Simulation summary

compound, system, method, remark, thermochemical threshold at 0 K [eV]
gas-phase ion-pair formation e⁻ + SnF4(OMe2) → SnF4⁻ + Me2O⁺ + e⁻, -, B2GP-PLYP-D3(BJ)//ωB97X-D3(BJ), not checked against measurements, 8.30
gas-phase dissociative electron attachment e⁻ + GaMe2(StBu) → GaMe(StBu)⁻ + CH3, -, PBE0-D3(BJ)//ωB97X-D3(BJ), not checked against measurements, 1.50
gas-phase dissociative ionization e⁻ + Ru(CO)3(NMe3) → Ru(CO)2(NMe3)⁺ (rearranged) + CO + 2 e⁻, -, ωB97M-V//ωB97X-D3(BJ), not checked against measurements; far from the other functionals, 7.61
gas-phase dissociative ionization e⁻ + Zn(OH)(Me-amd) → Zn(Me-amd) + OH⁺ + 2 e⁻, "Me-amd: N,N'-dimethylacetamidinato", PBE0-D3(BJ)//ωB97X-D3(BJ), not checked against measurements, 17.06
gas-phase dissociative electron attachment e⁻ + Zr(NMe2)(OH) → Zr(NMe2) + OH⁻, -, B2GP-PLYP-D3(BJ)//ωB97X-D3(BJ), not checked against measurements; a ground state's spin is unsure, 3.71
gas-phase dissociative ionization e⁻ + BH2(NEt2) → BH2 + NEt2⁺ (rearranged) + 2 e⁻, -, CCSD(T)//ωB97X-D3(BJ), not checked against measurements, 10.74
gas-phase dissociative attachment (e + Sb(SiH3)3 → SiH3 + Sb(SiH3)2⁻), -, PBE0-D3(BJ)//ωB97X-D3(BJ), not checked against measurements, 0.51
process HfO(OH)(g) + e⁻ → Hf(OH)(g) + O⁺(g) + 2e⁻, -, B2GP-PLYP-D3(BJ)//ωB97X-D3(BJ), not checked against measurements, 21.14
gas-phase dissociative ionization e⁻ + InMe2(NiPr2) → InMe2 + NiPr2⁺ (rearranged) + 2 e⁻, -, B2GP-PLYP-D3(BJ)//ωB97X-D3(BJ), not checked against measurements, 7.78
gas-phase ion-pair formation e⁻ + C3H6 → allyl⁺ + H⁻ + e⁻, "parent molecule: propene, allyl: allyl radical", r²SCAN-D4//ωB97X-D3(BJ), not checked against measurements, 11.05
the gas-phase dissociative electron attachment e⁻ + SiHF3 → SiHF2 + F⁻, -, PBE0-D3(BJ)//ωB97X-D3(BJ), not checked against measurements, 3.50
gas-phase ion-pair formation e⁻ + Rh(OMe)2 → Rh(OMe)⁺ (rearranged) + OCH3⁻ + e⁻, -, B2GP-PLYP-D3(BJ)//ωB97X-D3(BJ), not checked against measurements, 8.58
gas-phase ion-pair formation e⁻ + GaBr3(NCMe) → GaBr3⁻ + MeCN⁺ + e⁻, NCMe: acetonitrile, r²SCAN-D4//ωB97X-D3(BJ), not checked against measurements, 10.39
gas-phase ion-pair formation e⁻ + Nb(NtBu)F → NbF⁻ + NtBu⁺ (rearranged) + e⁻, -, ωB97M-V//ωB97X-D3(BJ), not checked against measurements; a ground state's spin is unsure, 10.30
dissociative electron capture by gaseous SiFCl2I to give SiFCl2⁻ and atomic iodine, -, ωB97M-V//ωB97X-D3(BJ), not checked against measurements, 0.27
dissociative electron capture by gaseous CFBrI2 to give CBrI2⁻ and atomic fluorine, -, PBE0-D3(BJ)//ωB97X-D3(BJ), not checked against measurements, 1.88
the gas-phase dissociative electron attachment e⁻ + dmae → (CH3)2NCH2CH2⁻ + O, parent molecule: 2-dimethylaminoethoxyl radical, PBE0-D3(BJ)//ωB97X-D3(BJ), not checked against measurements, 4.01
the gas-phase dissociative ionization e⁻ + SnMeI → SnMe + I⁺ + 2 e⁻, -, B2GP-PLYP-D3(BJ)//ωB97X-D3(BJ), not checked against measurements, 13.14
gas-phase dissociative electron attachment e⁻ + CH2NMe2 → NMe2 + CH2⁻, parent molecule: dimethylaminomethyl radical, B2GP-PLYP-D3(BJ)//ωB97X-D3(BJ), not checked against measurements, 3.52
the gas-phase dissociative electron attachment e⁻ + 2-C4F8 → CF3CFCCF3⁻ + F, parent molecule: (E)-octafluoro-2-butene, ωB97M-V//ωB97X-D3(BJ), not checked against measurements, 1.76
electron-impact cracking of RuFCl2 gas to RuCl2⁺ + F + 2e⁻, -, ωB97M-V//ωB97X-D3(BJ), not checked against measurements, 13.03
dissociative electron attachment to gas-phase MnO yielding O⁻ and Mn, -, ωB97M-V//ωB97X-D3(BJ), not checked against measurements, 2.03
gas-phase dipolar dissociation e⁻ + [LiF]2 → LiF⁺ + LiF⁻ + e⁻, -, r²SCAN-D4//ωB97X-D3(BJ), not checked against measurements, 13.08
the gas-phase dissociative ionization e⁻ + Mo(NtBu)2(NH2)2 → Mo(NtBu)(NH2)2 + NtBu⁺ (rearranged) + 2 e⁻, -, B2GP-PLYP-D3(BJ)//ωB97X-D3(BJ), not checked against measurements; a ground state's spin is unsure, 11.34